{"formula": "Cs2Sn2Cl5Br", "sg": "Cmmm", "xc": "PBEsol", "mean electron mass [m_e]": 0.11}
{"formula": "MoWO6", "sg": "P4mm", "case": "-2.4% axial strain in the [110] direction", "xc": "GLLB-SC", "remark": "doubtful: the cells may differ in a second way, such as a distortion that only some of them made, so their differences needn't come from the stated change", "computed band gap [eV]": 1.6}